Calculated properties

hybrid DFT (HSE06) run on Zr2Al4C5 (R-3m, No. 166), Fe_Al defect (site 2 of 2), 1/12 substitution finished: substitution energy = 2.88 eV
DFT (PBEsol) run on CdS3Se3Zn5 (Cm), B-on-Zn substitution (site 3 of 5), substituted fraction x = 1/15 finished: calculated widest gap near the Fermi level = 1.368 eV, calculated gap between filled and empty levels = 0.000 eV
DFT (PBEsol) run on RhIr2Nb (P4/mmm, No. 123), Mo_Nb defect, 1/8 substitution finished: substitution energy = 1.32 eV
MACE-MPA-0 (machine-learned potential) run on Fe2CoNi3 (P-3m1), (10-10) surface, 4.3 Å film finished: surface energy = 2.20 J/m²